Computed values

compound & space group & system & method & result \\
\hline
Ti & Im$\bar{3}$m & - & PBEsol+SOC & density of states within about 0.2 eV of the Fermi energy 2.300 states/eV per atom; mean magnitude of the group velocity on the Fermi surface 2.965 10⁵ m/s \\
NbZrCN & Pmma & +1% isotropic strain within the (001) plane & TM & mean atomic volume 11.7 Å³/atom \\
In$_2$CuAg & P$\bar{6}$m2 & - & PET-OMat-S (machine-learned potential) & single-crystal elastic constant C11 77.33 GPa; single-crystal elastic constant C12 87.81 GPa; single-crystal elastic constant C13 24.70 GPa; single-crystal elastic constant C33 154.9 GPa; single-crystal elastic constant C44 16.95 GPa \\
W$_3$NbS$_4$Se$_4$ & P$\bar{6}$m2 & - & r²SCAN+D3(BJ) & mean atomic volume 19.5 Å³/atom \\